Computed values

PBEsol gives Bi2Te2SeS in P-1, no. 2 a lowest optical phonon at the zone centre (negative if imaginary) of 36.33 cm⁻¹.
r2SCAN+rVV10 gives ScCo4Zn in F-43m a density of states within about 0.2 eV of the Fermi level of 0.972 states/eV per atom, a spin polarisation near the Fermi level of -55.32 % and a largest spin moment on one atom of 1.728 μB.
r2SCAN gives AuGa in Pnma (remark: without LO-TO splitting) a highest zone-center phonon of 200 cm-1.
PBEsol gives Mg2Zn2SnSiO8 in C2/m, no. 12 a formation energy of -2.2 eV/atom.
TPSS predicts that the magnesium mercury sulfide MgHgS2 in I-42d, no. 122 has an electron effective mass of 0.19 m_e.
rSCAN predicts that Hf2ZrCu in P4/mmm has a formation energy of -0.1 eV/atom.
PBEsol predicts that the potassium tin hydride KSnH in P21/m, no. 11 has a bulk modulus of 16 GPa.
SevenNet-0 (machine-learned potential) gives CuInAl3GaO8 in R3m, no. 160 (remark: without LO-TO splitting) a highest zone-center phonon of 707 cm-1.
PBEsol+SOC predicts that Heusler TiCu2In in Fm-3m, no. 225 has a density of states within about 0.2 eV of the Fermi level of 0.484 states/eV per atom and a mean Fermi velocity of 4.388 10⁵ m/s.
PBEsol gives the cadmium indium gallium oxide Cd2InGa3O8 in R-3m, no. 166 a long-wavelength refractive index (mean over directions) of 2.189.
HSE06+D3(BJ) predicts that the copper titanium tin oxide Cu2TiSnO6 in Pmm2, no. 25 (remark: not the ground state) has a volume of 12 Å³/atom.
LAK gives intermetallic Zn2GaAl in C2/m, no. 12 (at 16 GPa) a density of states within about 0.2 eV of the Fermi level of 0.261 states/eV per atom and a mean Fermi velocity of 14.53 10⁵ m/s.
PET-OMat-S (machine-learned potential) predicts that SrTl2Sb2 in R-3m has a volume of 37 Å³/atom.
DD-RSH-CAM predicts that CsLiSnBr4Cl2 in C2 (-1% biaxial strain in the (001) plane) has a calculated band gap of 5.3 eV.
HSE06 gives the chromium nitride Cr3N in P6322, no. 182 (-4.5% biaxial strain in the (0001) plane, other dimensions held) (remark: without LO-TO splitting) a highest zone-center phonon of 804 cm-1.
PBEsol predicts that In3GaSb2As2 in Cm, no. 8 has a formation energy of -0.1 eV/atom.
PBEsol predicts that AuTaF6 in P42/mcm (remark: without LO-TO splitting) has a highest zone-center phonon of 673 cm-1.
r2SCAN gives Pb4CdTe2Se3 in Cm, no. 8 an electron effective mass of 0.24 m_e.
SG4 predicts that intermetallic ScPdNi4 in F-43m, no. 216 (+1.5% uniaxial strain along [110]) has a volume of 13 Å³/atom.
LAK gives the magnesium hafnium oxide MgHfO3 in Cmcm, no. 63 (remark: doubtful: it includes the strain energy of another functional's geometry) a formation energy of -3.4 eV/atom.
r2SCAN gives NbWSiC3 in P3m1, no. 156 (+1.6% biaxial strain in the (10-10) plane) a volume of 13 Å³/atom.
PBEsol predicts that Li2LuAlO4 in I-42m has a calculated band gap of 4.6 eV.
LDA predicts that the indium aluminum nitride In5AlN6 in P3m1, no. 156 (remark: doubtful: it includes the strain energy of another functional's geometry) has a formation energy of -0.4 eV/atom.
PET-OMAD-S (machine-learned potential) gives the potassium sodium magnesium arsenide KNaMg2As2 in P4mm, no. 99 a formation energy of -0.6 eV/atom.